At the r²SCAN+SOC level, W₄PdSi₅ (P4/mmm) shows an E_form of 0.11 eV per atom.